DFT results

At the HSE06 + SOC level, conduction-band electrons in Bi3AsS6 in No. 11 shows a thermoelectric power (TEP) at 600 K with doping of 1e+18 per cubic centimetre of -523 uV/K, a thermoelectric power (TEP) at 600 K with doping of 1e+19 per cubic centimetre of -326 uV/K, a thermoelectric power (TEP) at 600 K with doping of 1e+20 per cubic centimetre of -140 uV/K and a thermoelectric power (TEP) at 600 K with doping of 1e+21 per cubic centimetre of -30 uV/K.
According to r²SCAN, CsNdO2 in No. 194 has a high-frequency dielectric constant ε∞ of 3.90, an ε0 − ε∞ of 14.8, a refr. index of 1.97, a birefringence Δn of 0.079, a normal-incidence reflectance below the band gap of 0.107 and an optical polarizability of 9.51 Å³ per formula unit.
According to r2SCAN+rVV10, K2Sc2SnS6 in No. 12 (for T = 600 K) has a κL,a of 1.8 W/m·K, a b-axis lattice thermal conductivity of 1.6 W/m·K and a lattice thermal conductivity κl in the c direction of 0.90 W/m·K.
At the r2SCAN + SOC level, conduction-band electrons in lithium peroxide in No. 62 shows a maximum power factor divided by relaxation time at 300 K of 77 ×10¹⁰ W/(m K² s), a maximum power factor divided by relaxation time at 600 K of 150 ×10¹⁰ W/(m K² s) and a maximum power factor divided by relaxation time at 900 K of 200 ×10¹⁰ W/(m K² s).
At the r²SCAN level, calcite-type indium orthoborate (for T = 600 K) shows an ω at 50% κph accumulation (100 nm grains) of 107 1/cm and an ω at 90% κph accumulation (100 nm grains) of 217 1/cm.
At the r²SCAN level, Na3Ca3InP4 in No. 186 (for T = 300 K) shows a frequency below which phonons contribute 50% of κL of 36 1/cm and a frequency below which phonons contribute 90% of κL of 169 1/cm.
According to r²SCAN, silver(I) phosphate in No. 161 has a √⟨u²⟩ per Cartesian component for Ag at 298 K of 0.165 Å, a √⟨u²⟩ per Cartesian component for P at 298 K of 0.116 Å and a √⟨u²⟩ per Cartesian component for O at 298 K of 0.148 Å.
At the r²SCAN level, β-HfB2O5 (for T = 600 K) shows a lattice contribution to the thermal conductivity of 6.4 W/m·K, a κL (isotopically pure) of 6.5 W/m·K, a lattice thermal conductivity at a grain size of 100 nm of 4.4 W/m·K, a lattice thermal diffusivity of 1.6 mm²/s, a CV/V of 4.01 MJ/(m³ K) and an anharmonic phonon line width in % of frequency (heat-capacity-weighted average) of 1.9.